LAK on r²SCAN+rVV10 geometries predicts that Sn-doped 2H-WS2 (P63/mmc) with 4.17% of W sites substituted (7.7×10²⁰ cm⁻³) (bulk layered structure, periodically repeated neutral impurities, r2SCAN+rVV10 lattice of the pure host, spin-orbit coupling not included) (remark: not checked against measurements; its carriers are neither clearly free nor bound) has a doping shift of the fourth-lowest component of the split conduction band edge of 0.189 eV and a spectral weight, fourth-lowest split CBM level of 23 %.